| formula | space group | case | method | remark | result |
|---|---|---|---|---|---|
| Cs5Sr2Sb3 (cesium strontium antimonide) | I4/mmm | - | PBEsol | - | bulk modulus 16 GPa |
| Co2ZrSi2 | I4/mmm | (100) surface, 3.7 Å film | PW91 | - | work function 4.67 eV |
| zirconium titanate | P2/c | (001)-oriented surface, 10.3 Å thick film | r2SCAN | doubtful: it includes the strain energy of another functional's geometry | surface energy 1.19 J/m2 |
| Fe2CoNi | I4/mmm | - | MEAM (force field) | doubtful: it relaxed to a cell whose proportions differ from the given one's by over 8% | shear modulus (Hill average) 53.93 GPa; Young's modulus (Hill average) 148.4 GPa; elastic constant C11 214.8 GPa; elastic constant C12 193.4 GPa; elastic constant C13 180.2 GPa; elastic constant C33 254.4 GPa |
| CoAuGe2 (cobalt gold germanide) | Pmn2_1 | - | MACE-MPA-0 (machine-learned potential) | - | lowest optical phonon at the zone centre (negative if imaginary) 41.45 cm⁻¹ |
| Ga2Te2ClI | P2/m | sheet, 3 layers | PBE+D3(BJ) | doubtful | ionization energy 6.00 eV |
| LaAu2Si2 (lanthanum gold silicide) | I4/mmm | Pt incorporated on the Au sublattice, 1 in every 10 substituted | PBE | - | lattice constant a 4.384 Å; lattice constant c 10.24 Å; mean distance from the doped site to its 4 nearest neighbours 2.497 Å; change in volume per atom -0.720 % |
| TaCrN2 (tantalum chromium nitride) | P3m1 | - | r2SCAN | - | volume 11.9 Å³/atom |